## BaMg₂SeS₂ (Immm, No. 71)
DFT (PBEsol) results
mean electron effective mass: 0.40 m_e

## CaYIr4 (F-43m), +3% biaxial strain in the (001) plane
HISS results
lowest optical phonon at the zone centre (negative if imaginary): -59.87 cm⁻¹

## LaYSe₃ (Fdd2, No. 43)
SOGGA11 results
energy of mixing from La2Se3 and Y2Se3 in the Fddd structure: 19.25 meV/atom

## NaLiZnS₂ (P3m1, No. 156)
DFT (PBEsol) results
lowest optical phonon at the zone centre (negative if imaginary): 106.0 cm⁻¹
mean electronic relative permittivity: 4.854
long-wavelength refractive index (mean over directions): 2.203